Computed values

| Formula | Symmetry | System | Method | Remark | Poisson's ratio (Hill average) | Longitudinal speed of sound in a polycrystal [km/s] | Transverse speed of sound in a polycrystal [km/s] | Elastic Debye temperature [K] | observed |
|---|---|---|---|---|---|---|---|---|---|
| ScAlO3 | Pm-3m | - | MACE-MPA-0 (machine-learned potential) | - | 0.258 | 9.599 | 5.480 | 853.5 | ScAlO3 (Pnma): longitudinal speed of sound = 9.25 km/s (polycrystal, bulk density 4.15 g/cm3); ScAlO3 (perovskite, Pnma): transverse speed of sound = 5.72 km/s (isotropic aggregate) |
| cubic Laves phase Al2La | Fd-3m, no. 227 | - | DFT-r2SCAN | - | 0.216 | 5.348 | 3.220 | 376.4 | Debye temperature = 374 K (cubic Laves) |
| NaSrSb | F-43m | - | PET-MAD-S 1.6 (machine-learned potential) | - | 0.265 | 3.614 | 2.043 | 203.4 | - |
| cubic Co4HfZn | F-43m, no. 216 | - | DFT-r2SCAN | doubtful | 0.456 | 4.323 | 1.229 | 178.4 | - |
| cubic Ag4FeHf | F-43m, no. 216 | - | SevenNet-0 (machine-learned potential) | - | 0.402 | 4.141 | 1.674 | 214.3 | - |
| cubic AlCdPd2 | Fm-3m, no. 225 | - | PET-MAD-S 1.6 (machine-learned potential) | - | 0.416 | 4.286 | 1.622 | 218.9 | - |
| rock salt NSc | Fm-3m, no. 225 | - | DFT-PBEsol | - | 0.191 | 9.979 | 6.165 | 905.2 | Debye temperature = 721 K |
| WCo4Pt | F-43m | - | EAM (force field) | - | 0.347 | 5.010 | 2.425 | 349.0 | - |
| NaCl-type OSr | - | - | AM05 | - | 0.226 | 5.900 | 3.512 | 449.6 | Poisson's ratio = 0.212 (300 K, Hill average of single-crystal elastic constants), longitudinal speed of sound = 5.674 km/s (rock salt, single crystal, 300 K, Hill average from single-crystal constants, ultrasonic pulse), transverse speed of sound = 3.43 km/s (rock salt, single crystal, 300 K, Hill average from single-crystal constants, ultrasonic pulse), Debye temperature = 446 K (rock salt, calorimetric, from very high temperature heat capacity) |
| orthorhombic Ag2FeHfZn2 | Imm2, no. 44 | 1 + 1 superlattice | DFT-r2SCAN | - | 0.301 | 4.434 | 2.363 | 311.0 | - |
| cubic Laves phase Cr2Hf | - | - | HISS | - | 0.396 | 5.160 | 2.140 | 296.9 | - |
| fluorite-type Al2Pt | Fm-3m, no. 225 | - | DFT-PBEsol | - | 0.364 | 4.910 | 2.271 | 295.7 | - |